RPBE//rev-vdW-DF2 run on CH₃C(CH₂)C(CH₂)CH₂ adspecies on the Al termination of RuAl(100) (remark: the same calculation in rev-vdW-DF2 missed its lab check) finished: formation energy (against CH4(g) and H2(g)) = 6.12 eV
r2SCAN+rVV10 run on SiO₂(101) (α-cristobalite, 4.9 single silanols/nm²), band of the bend of OH bonded to Si (2 modes per cell) at the reacting site after the step O-H* + Si(nPr)Cl3 → O-SiCl3* + C3H8, 1.6 nm² cell (remark: not checked against measurements; the product may have lower forms; less sure, as it couples to atoms that were held) finished: infrared intensity (per cell, field normal to the surface) = 88 km/mol
PBE0-D3(BJ)//ωB97X-D3(BJ) run on gaseous TaCl5(AsH3), name: (arsine)pentachlorotantalum (remark: not checked against measurements; DFT may falsely share the charge between the ion's pieces) finished: adiabatic ionization energy (the cation is in loosely held pieces) = 9.16 eV
HSE06 hybrid DFT run on half-Heusler MgPtSb [F4̄3m] (remark: not checked against measurements) finished: product ρλ of resistivity and mean free path (constant mean free path) = 11.4 ×10⁻¹⁶ Ω m²